DFT results

Task: estimate the r2SCAN result for N_O in the TiN(001)/m-HfO2(010)/TiN(001) stack with 3.7 excess O per nm² (interface #1, 10.0 Å from the electrode's outermost atomic layer, in the monoclinic phase of HfO2, CN = 3 (Hf), 9.4×10¹³/cm²) (remark: one site in one model; not checked against measurements).
Answer: formation energy at the electrode's Fermi level (against N2 molecules and O2 molecules) 4.09 eV